Relaxed structures from a DFT study of these cases:
- solid Hf(C16H34N2O2)2 (C16H34N2O2 has SMILES CN(CCN(C)CC([O-])C(C)(C)C)CC([O-])C(C)(C)C); molecular crystal, hypothetical packing copied from the Zr analogue, an ordered model of a disordered crystal
- gaseous Hf(C16H34N2O2)2 (C16H34N2O2 has SMILES CN(CCN(C)CC([O-])C(C)(C)C)CC([O-])C(C)(C)C); hypothetical packing copied from the Zr analogue, an ordered model of a disordered crystal

They can include metastable forms, forms that only their symmetry keeps from distorting, and reference structures, such as a clean host or a free molecule. Many lattices were held, and may come from another functional.

The crystal (Hf(C16H34N2O2)2), relaxed in rev-vdW-DF2 with the lattice free:
{"group": "P-1", "cell": {"a": 10.725, "b": 11.991, "c": 15.769, "alpha": 76.62, "beta": 72.97, "gamma": 68.22}, "sites": [["C", "2i", 0.0094, 0.5612, 0.1513], ["C", "2i", 0.019, 0.6792, 0.9987], ["C", "2i", 0.0573, 0.2519, 0.6056], ["C", "2i", 0.06, 0.1975, 0.2588], ["C", "2i", 0.0823, 0.1696, 0.6935], ["C", "2i", 0.0974, 0.6233, 0.0739], ["C", "2i", 0.1148, 0.5528, 0.3677], ["C", "2i", 0.1195, 0.9985, 0.0742], ["C", "2i", 0.1198, 0.7245, 0.1084], ["C", "2i", 0.1386, 0.7903, 0.4749], ["C", "2i", 0.1388, 0.6675, 0.4648], ["C", "2i", 0.1822, 0.9695, 0.3808], ["C", "2i", 0.2012, 0.7964, 0.0355], ["C", "2i", 0.2118, 0.152, 0.264], ["C", "2i", 0.2272, 0.07, 0.6813], ["C", "2i", 0.229, 0.2152, 0.3322], ["C", "2i", 0.2353, 0.9742, 0.6285], ["C", "2i", 0.236, 0.5276, 0.0406], ["C", "2i", 0.2524, 0.0074, 0.7743], ["C", "2i", 0.2653, 0.012, 0.2907], ["C", "2i", 0.2818, 0.6162, 0.7406], ["C", "2i", 0.3006, 0.183, 0.1721], ["C", "2i", 0.339, 0.1282, 0.6322], ["C", "2i", 0.3629, 0.8985, 0.0301], ["C", "2i", 0.3708, 0.7874, 0.4098], ["C", "2i", 0.4399, 0.5644, 0.7143], ["C", "2i", 0.442, 0.1878, 0.8364], ["C", "2i", 0.4528, 0.3846, 0.8399], ["C", "2i", 0.4827, 0.784, 0.0441], ["C", "2i", 0.4861, 0.5948, 0.6124], ["C", "2i", 0.4871, 0.4237, 0.7388], ["C", "2i", 0.4976, 0.3776, 0.2385], ["H", "2i", 0.0052, 0.391, 0.0218], ["H", "2i", 0.0094, 0.8025, 0.674], ["H", "2i", 0.0146, 0.789, 0.1321], ["H", "2i", 0.0188, 0.5034, 0.873], ["H", "2i", 0.0197, 0.986, 0.1088], ["H", "2i", 0.0312, 0.2913, 0.2242], ["H", "2i", 0.0341, 0.857, 0.4814], ["H", "2i", 0.0403, 0.1397, 0.2226], ["H", "2i", 0.0653, 0.5015, 0.4275], ["H", "2i", 0.0664, 0.5105, 0.2035], ["H", "2i", 0.0726, 0.5595, 0.3106], ["H", "2i", 0.073, 0.9996, 0.3778], ["H", "2i", 0.0735, 0.6319, 0.5259], ["H", "2i", 0.0786, 0.7204, 0.9385], ["H", "2i", 0.0797, 0.2503, 0.9785], ["H", "2i", 0.0812, 0.2278, 0.7398], ["H", "2i", 0.0871, 0.3719, 0.8179], ["H", "2i", 0.0883, 0.195, 0.5526], ["H", "2i", 0.1176, 0.0401, 0.0038], ["H", "2i", 0.1202, 0.313, 0.5837], ["H", "2i", 0.1377, 0.0581, 0.1091], ["H", "2i", 0.1474, 0.848, 0.9813], ["H", "2i", 0.1527, 0.9343, 0.6611], ["H", "2i", 0.1592, 0.2042, 0.3982], ["H", "2i", 0.1712, 0.7837, 0.537], ["H", "2i", 0.1772, 0.9599, 0.8094], ["H", "2i", 0.1907, 0.0055, 0.4369], ["H", "2i", 0.2053, 0.3133, 0.309], ["H", "2i", 0.2191, 0.4499, 0.025], ["H", "2i", 0.2258, 0.0129, 0.5592], ["H", "2i", 0.2262, 0.5054, 0.3505], ["H", "2i", 0.234, 0.5752, 0.7081], ["H", "2i", 0.241, 0.6007, 0.8135], ["H", "2i", 0.243, 0.0738, 0.8161], ["H", "2i", 0.2443, 0.6025, 0.4566], ["H", "2i", 0.2469, 0.7149, 0.7193], ["H", "2i", 0.2715, 0.2819, 0.1519], ["H", "2i", 0.2875, 0.142, 0.121], ["H", "2i", 0.2965, 0.4944, 0.0924], ["H", "2i", 0.2979, 0.5641, 0.979], ["H", "2i", 0.2994, 0.7321, 0.0051], ["H", "2i", 0.3277, 0.2054, 0.6642], ["H", "2i", 0.3341, 0.2108, 0.8772], ["H", "2i", 0.3358, 0.1793, 0.3415], ["H", "2i", 0.3358, 0.1619, 0.5613], ["H", "2i", 0.3359, 0.9012, 0.6245], ["H", "2i", 0.34, 0.4119, 0.869], ["H", "2i", 0.3569, 0.9398, 0.7686], ["H", "2i", 0.3671, 0.9276, 0.9573], ["H", "2i", 0.3691, 0.9724, 0.0575], ["H", "2i", 0.373, 0.9922, 0.2969], ["H", "2i", 0.3772, 0.8263, 0.4651], ["H", "2i", 0.387, 0.4276, 0.2431], ["H", "2i", 0.4008, 0.4362, 0.4103], ["H", "2i", 0.4016, 0.6883, 0.4255], ["H", "2i", 0.4112, 0.1483, 0.1732], ["H", "2i", 0.4189, 0.2015, 0.9944], ["H", "2i", 0.4262, 0.3935, 0.7071], ["H", "2i", 0.4386, 0.2137, 0.7656], ["H", "2i", 0.4422, 0.0612, 0.6337], ["H", "2i", 0.4429, 0.81, 0.3489], ["H", "2i", 0.445, 0.5513, 0.5772], ["H", "2i", 0.4476, 0.6936, 0.592], ["H", "2i", 0.4506, 0.6242, 0.8331], ["H", "2i", 0.4764, 0.7088, 0.0185], ["H", "2i", 0.4906, 0.7172, 0.7307], ["H", "2i", 0.4945, 0.0896, 0.8477], ["H", "2i", 0.4994, 0.4271, 0.8717], ["Hf", "2i", 0.2307, 0.7846, 0.2448], ["N", "2i", 0.091, 0.6757, 0.3841], ["N", "2i", 0.2295, 0.8358, 0.3958], ["N", "2i", 0.2295, 0.8804, 0.0776], ["N", "2i", 0.4826, 0.7475, 0.1401], ["O", "2i", 0.0239, 0.881, 0.2707], ["O", "2i", 0.1898, 0.6783, 0.1781], ["O", "2i", 0.2677, 0.9469, 0.2266], ["O", "2i", 0.3717, 0.6319, 0.2946]]}

A free molecule (32 C, 68 H, 1 Hf, 4 N and 4 O atoms), relaxed in rev-vdW-DF2:
109
pbc="F F F"
H -4.36 0.754 -3.44
H -2.814 0.223 -4.13
H -2.845 0.957 -2.511
H -5.675 -0.749 -1.978
H -4.489 -0.273 -0.735
H -4.849 -1.996 -1.006
H -4.152 -3.113 -3.22
H -3.304 -2.158 -4.466
H -4.999 -1.801 -4.077
H -0.176 3.25 -4.725
H -0.679 1.81 -3.797
H 0.931 1.873 -4.574
H -0.516 4.881 -2.866
H -1.284 3.509 -2.026
H -0.013 4.46 -1.206
H 2.759 3.304 -3.577
H 1.753 4.761 -3.712
H 2.446 4.307 -2.136
H 1.501 -5.024 3.131
H 1.37 -3.777 4.401
H 2.952 -4.48 4.008
H 2.379 -1.559 4.116
H 2.846 -0.952 2.511
H 3.945 -2.027 3.426
H 4.131 -3.987 1.927
H 3.462 -2.879 0.701
H 2.736 -4.489 0.935
H 1.364 4.806 3.816
H -0.306 4.224 3.659
H 0.547 4.879 2.235
H 2.631 3.571 1.293
H 3.092 2.038 2.087
H 3.274 3.583 2.958
H 1.591 0.988 3.827
H 2.027 2.429 4.787
H 0.322 1.972 4.616
H -2.55 -2.647 -1.535
H 1.411 2.556 -0.781
H 0.492 -3.671 1.467
H 0.36 2.881 0.84
H 0.068 -4.043 -2.447
H -0.765 -3.546 -0.944
H 1.008 -3.552 -0.983
H 3.255 -0.711 0.522
H 4.291 0.129 -0.695
H 3.112 1.048 0.311
H -2.453 -3.274 2.367
H -1.476 -3.334 0.869
H -2.914 -2.295 0.919
H -3.045 1.354 -0.515
H -1.895 2.686 -0.271
H -3.396 2.618 0.725
H -1.242 -2.385 -3.627
H -0.961 -0.648 -3.237
H 1.958 0.71 -3.14
H 3.156 1.563 -2.149
H -0.425 -2.729 3.571
H 0.374 -1.154 3.218
H -1.184 1.666 3.166
H -1.643 3.08 2.199
H 1.107 -0.916 -3.551
H 1.578 -2.62 -3.439
H 2.678 -2.14 -1.208
H 3.421 -1.249 -2.569
H -1.457 -0.157 3.539
H -2.841 -1.254 3.397
H -3.433 -0.175 1.182
H -3.516 0.956 2.566
O -1.952 -0.839 -0.737
O -0.073 1.229 -1.362
O 1.078 -1.842 0.708
O 0.775 0.923 1.385
C -3.391 0.289 -3.194
C -4.717 -1.021 -1.506
C -4.031 -2.101 -3.642
C 0.173 2.465 -4.035
C -0.334 4.041 -2.176
C 1.996 3.906 -3.06
C 1.997 -4.143 3.574
C 2.89 -1.827 3.177
C 3.2 -3.633 1.455
C 0.669 4.272 3.149
C 2.637 3.025 2.252
C 1.286 2.014 4.084
C -2.306 -1.603 -1.857
C 1.051 2.006 -1.682
C 0.907 -2.69 1.811
C 0.322 2.207 1.728
C -3.603 -1.096 -2.56
C 0.729 3.095 -2.75
C 2.249 -3.058 2.515
C 1.217 2.876 2.815
C 0.108 -3.355 -1.577
C 3.293 0.102 -0.211
C -2.074 -2.678 1.511
C -2.602 2.018 0.234
C -1.104 -1.651 -2.805
C 2.172 1.06 -2.121
C -0.098 -2.039 2.765
C -1.144 2.094 2.156
C 1.326 -1.723 -2.837
C 2.502 -1.35 -1.952
C -2.105 -0.667 2.811
C -2.829 0.345 1.941
N 0.114 -1.955 -2.031
N 2.232 -0.106 -1.208
N -1.257 -1.552 1.993
N -1.873 1.205 1.22
Hf -0.1 -0.306 -0.003
